First-principles data

Within r2SCAN meta-GGA, hexagonal Ru2 Tm1 in No. 194 is found to have an E_f of -0.41 eV/atom.

Within r²SCAN shifted to the HSE06 gap, AgBiOS in P4/nmm is found to have a n_o(589 nm) of 3.41 and a refractive index along the c axis at 589 nm of 3.24.

AuInSnSe3 in Cmcm was studied in r²SCAN+rVV10, where its occupied Sn 5s band centre relative to the VBM equals -6.43 eV, its occupation n_5p per Sn atom equals 1.9, its occupation n_4p per Se atom equals 4.5 and its occupied Se 4p band centre relative to the VBM equals -3.28 eV.

Within r²SCAN + spin-orbit coupling, triclinic As2 O1 S2 in No. 2 is found to have a band gap E_g including spin-orbit coupling (r2SCAN) of 1.56 eV.

orthorhombic Np1 O6 Rb1 Ta1 in No. 74 was studied in r²SCAN+U, where its computed direct gap E_g^dir equals 2.34 eV and its computed band gap with SOC equals 1.95 eV.

Within r2SCAN meta-GGA, orthorhombic Ir1 Zn3 in No. 59 is found to have an occupation n_5d per Ir atom of 8.6, a DOS-weighted average of E − E_F over occupied Ir 5d states of -2.73 eV, an occupation n_3d per Zn atom of 10 and a DOS-weighted average of E − E_F over occupied Zn 3d states of -7.64 eV.

Within r²SCAN+rVV10, tetragonal C12H8CdN2O4S in No. 113 is found to have a shear modulus G of 10.8 GPa, a Young modulus of 29.4 GPa, a Poisson's ratio of 0.37, a mass per unit volume of 1.92 g/cc, a bulk modulus B of 30.8 GPa and an A_U of 6.8.

Within r²SCAN+rVV10, CsRbSnCl4 in I4mm is found to have an occupation n_5p per Cs atom of 6.0, an occupied Cs 5p band centre relative to the VBM of -8.86 eV, an occupation n_4p per Rb atom of 6.0, an occupied Rb 4p band centre relative to the VBM of -11.48 eV, an occupation n_5s per Sn atom of 1.9 and an occupied Sn 5s band centre relative to the VBM of -5.59 eV.

tetragonal Cu1 F6 Li1 Sc1 in No. 102 was studied in r2SCAN meta-GGA, where its E_f equals -3.18 eV/atom.

monoclinic Ge6 La4 Mg7 in No. 12 was studied in r2SCAN meta-GGA, where its ρλ product along the least favorable axis equals 89.0 ×10⁻¹⁶ Ω m² and its transport spin polarization P_t equals -7 %.

tetragonal Mn2 Pr1 Si2 in No. 139 was studied in r2SCAN meta-GGA, where its plasma energy equals 2.47 eV, its rms Fermi velocity ⟨v_F²⟩^(1/2) equals 2.65 ×10⁵ m/s, its product of resistivity and mean free path equals 21.8 ×10⁻¹⁶ Ω m², its minimum unscreened plasma frequency equals 2.24 eV, its highest plasma frequency ω_p in any direction equals 2.87 eV and its resistivity–mean free path product along the best axis equals 16.7 ×10⁻¹⁶ Ω m².

rhombohedral Li4 Se8 Tb3 Tm1 in No. 166 was studied in r²SCAN shifted to the HSE06 gap (remark: 4f levels left out), where its computed energy difference ΔE (absorption onset minus band gap) equals 1.12 eV, its direct optical absorption onset E_onset at 10 μm⁻¹ equals 3.50 eV, its direct absorption coefficient at 589 nm equals 0.00 per μm and its ideal solar cell efficiency η (thickness L = 0.5 μm, direct absorption) equals 1.6 %.

Within r2SCAN meta-GGA, orthorhombic Ir1 Mn1 Ni1 V1 in No. 47 (remark: metallic, and in good metals electrons carry most of the heat) is found to have a Pugh's ratio B/G of 2.06, a longitudinal elastic wave velocity (v_l) of 5.29 km s⁻¹, a v_t of 2.87 km s⁻¹, an average sound velocity of 3.20 km s⁻¹, a θ_D of 408 K and a κ_min of 1.1 W m-1 K-1.

trigonal Cl6 Li1 Sb1 Sn1 in No. 149 was studied in r²SCAN+rVV10, where its ⟨V_Bader⟩(Li) equals 3.7 Å³, its ⟨V_Bader⟩(Sn) equals 22.3 Å³, its ⟨V_Bader⟩(Sb) equals 18.5 Å³ and its ⟨V_Bader⟩(Cl) equals 31.5 Å³.

Within r2SCAN meta-GGA, orthorhombic Ir5 Sn1 Zr2 in No. 55 is found to have an occupation n_4d per Zr atom of 3.0, a DOS-weighted average of E − E_F over occupied Zr 4d states of -3.57 eV, an occupation n_5d per Ir atom of 8.0, a DOS-weighted average of E − E_F over occupied Ir 5d states of -3.11 eV, an occupation n_5s per Sn atom of 1.3 and a DOS-weighted average of E − E_F over occupied Sn 5s states of -8.97 eV.

Within HSE06 hybrid DFT, triclinic C12H16I3KMnO15 in No. 1 is found to have a computed direct gap E_g^dir of 2.77 eV and a computed band gap with SOC of 2.55 eV.

Within r2SCAN meta-GGA, orthorhombic O1 Zn1 in No. 61 is found to have an incompressibility of 136 GPa. As measured, O1 Zn1 (zincite, P63mc) has a bulk modulus of 139.4 GPa (polycrystal, 298 K, adiabatic, 99% dense, ultrasonic interferometry).

Within r²SCAN+rVV10, monoclinic Br6 K2 Pt1 in No. 12 is found to have a formation energy relative to the convex hull of 0.0 meV per atom, a cohesive energy of 3.02 eV/atom, a mass per unit volume of 4.69 g/cc and an E_form (SOC) of -1.144 eV/atom. When Br6 K2 Pt1 (Fm-3m) is measured, the density is 4.66 g/cm³ (297 K) and the formation enthalpy is -1040 kJ/mol (single crystal, 298 K).

LiTlReCl6 in P-31c was studied in r²SCAN+rVV10, where its average volume per atom equals 26.9 Å3/atom.

monoclinic La1 Mg2 Ni2 in No. 12 was studied in r2SCAN meta-GGA, where its occupation n_5d per La atom equals 2.7, its DOS-weighted average of E − E_F over occupied La 5d states equals -2.17 eV, its occupation n_4f per La atom equals 0.2, its DOS-weighted average of E − E_F over occupied La 4f states equals -1.54 eV, its occupation n_3d per Ni atom equals 9.0 and its DOS-weighted average of E − E_F over occupied Ni 3d states equals -1.80 eV.

Within r²SCAN shifted to the HSE06 gap, hexagonal Ca4 F14 Zn3 in No. 189 is found to have a refractive index n (λ → ∞) of 1.50, a high-frequency dielectric constant ε_∞ of 2.25, a refractive index at 589 nm of 1.51, a long-wavelength refractive-index anisotropy of 0.003, a refractive-index anisotropy at 589 nm of 0.003 and an Abbe coefficient of 100.

Within r2SCAN meta-GGA, tetragonal Ba1 In2 O6 Sr2 in No. 139 is found to have an occupation n_2p per O atom of 5.2 and an occupied O 2p band centre relative to the VBM of -1.59 eV.

orthorhombic Ca1 Cl5 Li1 Na2 in No. 36 was studied in r²SCAN+rVV10, where its occupation n_3p per Cl atom equals 5.8 and its occupied Cl 3p band centre relative to the VBM equals -1.06 eV.

tetragonal Hf4 Mn1 Ru3 in No. 123 was studied in r2SCAN meta-GGA, where its absorption cross section per unit volume of a small sphere in water from 400 to 700 nm equals 9.5 μm²/μm³ and its absorption cross section per unit volume of a small sphere in water from 700 to 1350 nm equals 4.3 μm²/μm³.

tetragonal Bi1 O4 Pt2 in No. 88 was studied in r2SCAN meta-GGA, where its ⟨V_Bader⟩(Bi) equals 16.2 Å³, its ⟨V_Bader⟩(Pt) equals 15.3 Å³ and its ⟨V_Bader⟩(O) equals 10.6 Å³.

Within r²SCAN shifted to the HSE06 gap, CsRbF3 in Cm is found to have a refractive index at 589 nm for light polarized at 54° to b of 1.45, a refractive index at 589 nm for light polarized at 36° to b of 1.45 and a refractive index at 589 nm for light polarized at 24° to a of 1.78.

Within r2SCAN meta-GGA, monoclinic Ni2 Zn1 in No. 12 is found to have an E_f of -0.13 eV/atom.

Within r2SCAN meta-GGA, Hf4CuZn3 in P4/mmm is found to have a Hf-5d N(E_F) per eV per Hf atom of 0.98, a Cu-3d N(E_F) per eV per Cu atom of 0.31 and a Zn-3d N(E_F) per eV per Zn atom of 0.013.

hexagonal B6 W1 Zr2 in No. 191 was studied in r2SCAN meta-GGA, where its mean Bader effective charge Q_B of Zr equals 1.64 e, its mean Bader effective charge Q_B of W equals 0.99 e and its mean Bader effective charge Q_B of B equals -0.71 e.

tetragonal Al4 Mo1 Ni15 in No. 123 was studied in r2SCAN meta-GGA, where its Mo-4d N(E_F) per eV per Mo atom equals 0.86, its Ni-3d N(E_F) per eV per Ni atom equals 0.50 and its Al-3p N(E_F) per eV per Al atom equals 0.13.

Within r2SCAN meta-GGA, trigonal Bi1 O6 Sb1 Sn1 in No. 149 is found to have a mean Bader effective charge Q_B of Bi of 2.11 e, a mean Bader effective charge Q_B of Sn of 2.56 e, a mean Bader effective charge Q_B of Sb of 3.04 e and a mean Bader effective charge Q_B of O of -1.29 e.

trigonal Ir1 Pt2 Te6 in No. 162 was studied in r²SCAN+rVV10, where its E_f equals -0.42 eV/atom.